Compound; System; Method; Remark; Shortest distance from the molecule's H to the surface's O [Å]; Shortest distance from the molecule's O to the surface's H [Å]; Elongation of the molecule's most stretched O-H bond on adsorption [%]; Net Bader charge of the adsorbed molecule [e]
amorphous Al₂O₃ with 7.2 OH/nm²; CF3COOH adsorbed, 1.11 nm² supercell; r²SCAN+rVV10; "one patch of a glass that a learned potential made; the slab has a lower form"; 1.30; 1.70; 16; -0.10